Simulation summary

ωB97M(2)//PBE0-D3(BJ) gives the gas-phase reaction SnBr4 + H2O → SnBr3(OH) + HBr (remark: not checked against measurements; the barrier from the reactants' complex may be much higher) a one-step barrier height in enthalpy at 298 K with respect to the free reactants of 79.2 kJ mol⁻¹.
ωB97M-V//PBE0-D3(BJ) gives the gas-phase reaction Hhfac → CF3CCC(CF3)O + H2O (Hhfac: hexafluoroacetylacetone (enol), hfac: hexafluoroacetylacetonate) (remark: this method missed its lab check on main-group barriers) an enthalpy barrier at 298 K for one step of 347.9 kJ mol⁻¹.
PBE0-D3(BJ) predicts that the gas-phase reaction cod → cyclo[CH2CHCHCH2CHCHCHCH] + H2 (cod: 1,5-cyclooctadiene) (remark: the same calculation in ωB97M-V missed its lab check on main-group barriers) has an enthalpy barrier at 298 K for one step of 266.1 kJ mol⁻¹ and a single-step activation entropy at 298 K and 1 bar of -10 J/(mol K).
ωB97M(2)//PBE0-D3(BJ) predicts that the gas-phase reaction Ti(OEt)4 → TiH(OEt)3 + MeCHO (remark: not checked against measurements; the saddle lies below the separated products) has a one-step enthalpic barrier at 298 K of 203.6 kJ mol⁻¹.
ωB97M-V//PBE0-D3(BJ) predicts that the gas-phase reaction PH2(NH2) → PH + NH3 (remark: not checked against measurements; the products need a change of spin) has a one-step enthalpic barrier at 298 K of 241.8 kJ mol⁻¹, a one-step activation free energy at 298 K and 1 bar of 241 kJ mol⁻¹, a one-step activation free energy at 500 K and 1 bar of 241 kJ mol⁻¹ and a one-step activation free energy at 700 K and 1 bar of 241 kJ mol⁻¹.
ωB97M-V//PBE0-D3(BJ) predicts that the gas-phase reaction Ta((CH3)3CN)(N(CH3)2)3 → TaH((CH3)3CN)(N(CH3)2)2 + CH3NCH2 (remark: this method missed its lab check on main-group barriers) has an enthalpy barrier at 298 K for one step of 184.7 kJ mol⁻¹.
PBE0-D3(BJ)//ωB97X-D3(BJ) predicts that gas-phase protolytic ligand exchange between Al(CH₃)₃ and CH₃CH(CH₃)OH forming Al(CH₃CH(CH₃)O)(CH₃)₂ and CH₄ (remark: the same calculation in ωB97M-V missed its lab check on activation energies) has an enthalpy barrier at 298 K with respect to the free reactants on the singlet potential energy surface of -32.3 kJ mol⁻¹.
PBE0-D3(BJ)//ωB97X-D3(BJ) (ωB97X-V for some structures) gives the gas-phase protolysis Ru(C2H5)Cp(CO)2 + HCOOH → Ru(C2H5)(HCOO)(CO)2 + CpH (remark: the same calculation in ωB97M-V missed its lab check on activation energies) an enthalpy barrier at 298 K with respect to the free reactants on the singlet potential energy surface of 117.1 kJ mol⁻¹.
PBE0-D3(BJ)//ωB97X-D3(BJ) predicts that the gas-phase reaction HF + Si(OH)3(Si(OH)3) → SiH(OH)3 + SiF(OH)3 (second reactant: a molecular model of an oxygen vacancy, which is an Si-Si bond; surface modeled: silica) (remark: not checked against measurements) has an enthalpy barrier at 298 K with respect to the free reactants on the singlet potential energy surface of 94.1 kJ mol⁻¹.
ωB97M-V//PBE0-D3(BJ) gives the gas-phase reaction Mg(OtBu)2 + NH3 → Mg(NH2)(OtBu) + tBuOH (remark: not checked against measurements; the saddle lies below the separated products; the reactants first form a complex; the barrier from the reactants' complex may be much higher) a one-step barrier height in enthalpy at 298 K with respect to the free reactants of -37.2 kJ mol⁻¹, a G_TS − ΣG(separated reactants) at 298 K and 1 bar, one step of 7 kJ mol⁻¹, a G_TS − ΣG(separated reactants) at 500 K and 1 bar, one step of 38 kJ mol⁻¹ and a G_TS − ΣG(separated reactants) at 700 K and 1 bar, one step of 68 kJ mol⁻¹.
ωB97M-V//ωB97X-D3(BJ) gives the gas-phase abstraction Ir(EtCp)(chd) + OH → Ir(cyclo[CH2CHCHCHCHCH])(EtCp) + H2O (chd: 1,3-cyclohexadiene) (remark: this method missed its lab check on activation energies; part of the path wasn't followed, so the barrier may be higher) a ΔH‡(298 K) relative to separated reactants on the doublet surface of -29.3 kJ mol⁻¹.
r2SCAN-D4//PBE0-D3(BJ) predicts that the gas-phase reaction Ta(NtBu)(NMe2)3 + NH3 → Ta(NtBu)(NH2)(NMe2)2 + HNMe2 (remark: not checked against measurements; the barrier from the reactants' complex may be much higher) has a one-step barrier height in enthalpy at 298 K with respect to the free reactants of 23.3 kJ mol⁻¹.
CCSD(T)//ωB97X-D3(BJ) gives the gas-phase formation of Ta(SiH₃)(CH₃)₂Cl₂ and CH₄ from Ta(CH₃)₃Cl₂ and SiH₄ by silylation (remark: not checked against measurements; its basis overbinds saddles with such heavy atoms, so the barrier is probably too low) an enthalpy barrier at 298 K with respect to the free reactants on the singlet potential energy surface of 115.9 kJ mol⁻¹.
PBE0-D3(BJ)//ωB97X-D3(BJ) predicts that the gas-phase reaction MoOCl4 + HOSiH2OSiH2OH → MoO(OSiH2OSiH2OH)Cl3 + HCl (path: proton relay through the neighboring OH; second reactant: a molecular model of a pair of neighbouring silanols; surface modeled: silica) (remark: not checked against measurements; the direct proton transfer may be lower) has an enthalpy barrier at 298 K with respect to the free reactants on the singlet potential energy surface of -5.6 kJ mol⁻¹.
PBE0-D3(BJ) predicts that the gas-phase reaction Al(C2H5)2(CH3O) → AlH(C2H5)2 + HCHO (remark: the same calculation in ωB97M-V missed its lab check on main-group barriers; the saddle lies below the separated products) has an enthalpy barrier at 298 K for one step of 186.3 kJ mol⁻¹ and a single-step activation entropy at 298 K and 1 bar of -13 J/(mol K).
ωB97M-V//ωB97X-D3(BJ) (ωB97X-V for some structures) predicts that the addition reaction MoOCl₄ + CH₃OH → Mo(CH₃O)(OH)Cl₄ in the gas phase (remark: not checked against measurements) has an enthalpy barrier at 298 K with respect to the free reactants on the singlet potential energy surface of 96.3 kJ mol⁻¹.
r2SCAN-D4//PBE0-D3(BJ) gives the gas-phase reaction InMe2(OiPr) + NH3 → InMe2(NH2) + iPrOH (remark: not checked against measurements; the saddle lies below the separated products; the reactants first form a complex; the barrier from the reactants' complex may be much higher) a one-step barrier height in enthalpy at 298 K with respect to the free reactants of -41.3 kJ mol⁻¹.
ωB97M-V//PBE0-D3(BJ) gives the gas-phase reaction HfF4 + H2S → HfF3(SH) + HF (remark: not checked against measurements; the saddle lies below the separated products; the barrier from the reactants' complex may be much higher) a one-step barrier height in enthalpy at 298 K with respect to the free reactants of 51.4 kJ mol⁻¹, a G_TS − ΣG(separated reactants) at 298 K and 1 bar, one step of 91 kJ mol⁻¹, a G_TS − ΣG(separated reactants) at 500 K and 1 bar, one step of 119 kJ mol⁻¹ and a G_TS − ΣG(separated reactants) at 700 K and 1 bar, one step of 146 kJ mol⁻¹.
CCSD(T)//PBE0-D3(BJ) predicts that the gas-phase reaction SiH2(CH3)2 → SiHCH3 + CH4 (remark: the same calculation in ωB97M-V missed its lab check on main-group barriers) has an enthalpy barrier at 298 K for one step of 308.4 kJ mol⁻¹.
r2SCAN-D4//ωB97X-D3(BJ) gives the gas-phase insertion SiH3N(CH3)2 + SiCl2 → CH3N(CH3)SiH2SiHCl2 (remark: the same calculation in ωB97M-V missed its lab check on activation energies) an enthalpy barrier at 298 K with respect to the free reactants on the singlet potential energy surface of 3.6 kJ mol⁻¹.
PBE0-D3(BJ)//ωB97X-D3(BJ) gives the gas-phase silylation SiH2Cl2 + SiH2Cl2 → SiHCl2SiHCl2 + H2 (remark: not checked against measurements) an enthalpy barrier at 298 K with respect to the free reactants on the singlet potential energy surface of 246.4 kJ mol⁻¹.
r2SCAN-D4//ωB97X-D3(BJ) gives the gas-phase formation of WCl₄I and HCl from WCl₅ and HI by protonolysis (remark: the same calculation in ωB97M-V missed its lab check on activation energies; strong spin-orbit coupling is left out) a ΔH‡(298 K) relative to separated reactants on the doublet surface of 3.9 kJ mol⁻¹.
r2SCAN-D4//PBE0-D3(BJ) predicts that the gas-phase reaction BH2Br → BBr + H2 (remark: the same calculation in ωB97M-V missed its lab check on main-group barriers; the program warned about an electronic state) has an enthalpy barrier at 298 K for one step of 361.2 kJ mol⁻¹.
ωB97M-V//PBE0-D3(BJ) gives the gas-phase reaction TiMe4 + NH3 → TiMe3(NH2) + CH4 (remark: not checked against measurements; the barrier from the reactants' complex may be much higher) a one-step barrier height in enthalpy at 298 K with respect to the free reactants of 57.2 kJ mol⁻¹, a G_TS − ΣG(separated reactants) at 298 K and 1 bar, one step of 101 kJ mol⁻¹, a G_TS − ΣG(separated reactants) at 500 K and 1 bar, one step of 130 kJ mol⁻¹ and a G_TS − ΣG(separated reactants) at 700 K and 1 bar, one step of 157 kJ mol⁻¹.